First-principles data

DFT-LDA gives substitutional mercury on the silver site (Hg_Ag) in AgCu₂SbSe₄ (space group I-42m) (substitution level 1/4) a density of states within about 0.4 eV of the Fermi level of 0.338 states/eV per atom. BEEF-vdW predicts that AlInLa₂Zn₂ (space group Cm) has a density of states within about 0.4 eV of the Fermi level of 0.687 states/eV per atom and an energy of mixing from LaZnAl and LaZnIn in the C2/m structure of 8.871 meV/atom. r²SCAN+SOC predicts that LaCuAlSi2 (space group I-4m2) has a density of states within about 0.4 eV of the Fermi level of 0.388 states/eV per atom. HISS gives AgAl₇Ca₂ (space group P4mm) a density of states within about 0.4 eV of the Fermi level of 0.189 states/eV per atom. r2SCAN meta-GGA predicts that neutral molybdenum on the titanium site (Mo_Ti) (next to 3 Ge, 1 Mo and 2 Si) in Ge₃Mo₅Si₃Ti₅ (space group Cm) (calculated in a cell of 32 atoms) has a density of states within about 0.4 eV of the Fermi level of 0.583 states/eV per atom. DFT (PBEsol) predicts that a neutral La interstitial in La6IrTe2 (space group P31m) (27-atom cell) has a density of states within about 0.4 eV of the Fermi level of 0.994 states/eV per atom. HSE06 hybrid DFT gives Ta substituting for Nb in TiNbWAl9 (space group Cm) (1 in 5) a density of states within about 0.4 eV of the Fermi level of 0.141 states/eV per atom. rVV10 predicts that substitutional nitrogen on the carbon site (N_C) in C₂Hf₄SbTe (space group P-6m2) (substitution level 1/8) has a density of states within about 0.4 eV of the Fermi level of 0.350 states/eV per atom. DFT (PBEsol) gives TiVC (space group I-4m2) a density of states within about 0.4 eV of the Fermi level of 0.619 states/eV per atom. HSE12s gives substitutional ruthenium on the cobalt site (Ru_Co) in AlCoFeNi (space group F-43m) (substitution level 1/8) a density of states within about 0.4 eV of the Fermi level of 0.100 states/eV per atom, a spin polarisation near the Fermi level of 89.93 % and a largest spin moment on one atom of 3.654 μB. r2SCAN meta-GGA gives a sheet of SnGeTe3 (remark: doubtful: the average over energy may be far from the value at the Fermi level itself, and can even change the other way) a density of states within about 0.4 eV of the Fermi level of 0.374 states/eV per atom. DFT (PBEsol) predicts that substitutional carbon on the nitrogen site (C_N) (site 8 of 8) in Cr₂Mo₃N₈W₃ (space group P3m1) (dopant: C, 4.17%) has a density of states within about 0.4 eV of the Fermi level of 0.475 states/eV per atom. r2SCAN meta-GGA predicts that Cl substituting for Se (site 1 of 9) in Hf5Se9Te (space group P3m1) (1 in 27) has a density of states within about 0.4 eV of the Fermi level of 0.214 states/eV per atom. DFT (PBEsol) predicts that a substitutional nickel atom (Ni_Au) in Au (space group Im-3m) (dopant: Ni, 6.25%) has a density of states within about 0.4 eV of the Fermi level of 0.407 states/eV per atom. DFT-LDA predicts that Al₄Cu₃La₂Pt (space group P-4m2) has a density of states within about 0.4 eV of the Fermi level of 0.667 states/eV per atom. HISS predicts that AlCaInMg₅ (space group C2/c) (remark: doubtful) has a density of states within about 0.4 eV of the Fermi level of 0.258 states/eV per atom. mBEEF predicts that Nb3CoBi (space group P21/m) has a density of states within about 0.4 eV of the Fermi level of 0.716 states/eV per atom. WC gives a neutral La interstitial in CaLa2Te3 (space group P-3m1) (24-atom cell) a density of states within about 0.4 eV of the Fermi level of 0.596 states/eV per atom. r2SCAN meta-GGA predicts that a neutral Si vacancy (site 4 of 4) in TiNi3Si4 (space group Pmc21) (32-atom cell) has a density of states within about 0.4 eV of the Fermi level of 0.411 states/eV per atom. rMS-RPBEl gives LaCe2Sn3Bi6 (space group C2/m) a density of states within about 0.4 eV of the Fermi level of 1.296 states/eV per atom. TM gives substitutional gallium on the aluminum site (Ga_Al) in purple plague (Al₂Au) (substitution level 1/16) a density of states within about 0.4 eV of the Fermi level of 0.292 states/eV per atom. r²SCAN+D3(BJ)-ATM gives a neutral Ag vacancy (site 1 of 2) in Ag2ZnAsS4 (space group I-4) (32-atom cell) a density of states within about 0.4 eV of the Fermi level of 0.308 states/eV per atom. r2SCAN meta-GGA gives a neutral Te vacancy (site 4 of 4) in In5GaTe4Se2 (space group P3m1) (36-atom cell) a density of states within about 0.4 eV of the Fermi level of 0.337 states/eV per atom. r²SCAN+SOC predicts that substitutional gold on the iridium site (Au_Ir) in Ir₂NbTiY (space group I-4m2) (substitution level 1/10) has a density of states within about 0.4 eV of the Fermi level of 0.651 states/eV per atom. DFT (PBEsol) predicts that Ge₂Rh₄Zn (space group P4/mmm) has a density of states within about 0.4 eV of the Fermi level of 0.360 states/eV per atom. AM05 gives BiC₄Ga₄Ta₇ (space group P-3m1) (pair in the far arrangement) a density of states within about 0.4 eV of the Fermi level of 0.403 states/eV per atom. r2SCAN meta-GGA predicts that a neutral gold monovacancy (V_Au) (next to 12 Au) in AgAu₄ (space group I4/mmm) (calculated in a cell of 25 atoms) has a density of states within about 0.4 eV of the Fermi level of 0.254 states/eV per atom. DFT (PBEsol) predicts that B₄Co₂La₂Rh₃ (space group Fmmm) has a density of states within about 0.4 eV of the Fermi level of 0.396 states/eV per atom. r²SCAN+SOC gives substitutional indium on the tin site (In_Sn) (site 1 of 4) in Sn₉SrY₂ (space group P4/mmm) (substitution level 1/18) a density of states within about 0.4 eV of the Fermi level of 0.434 states/eV per atom. r2SCAN meta-GGA predicts that substitutional hafnium on the tantalum site (Hf_Ta) in Mo₅Ta₄ (space group I4/mmm) (substitution level 1/12) has a density of states within about 0.4 eV of the Fermi level of 0.685 states/eV per atom. rev-vdW-DF2 gives neutral vanadium on the tantalum site (site 2 of 3) in C₂TaV (space group P4mm) (calculated in a cell of 48 atoms) a density of states within about 0.4 eV of the Fermi level of 0.461 states/eV per atom. vdW-DF gives La2ScIr4Ga3 (space group C222) a density of states within about 0.4 eV of the Fermi level of 0.570 states/eV per atom.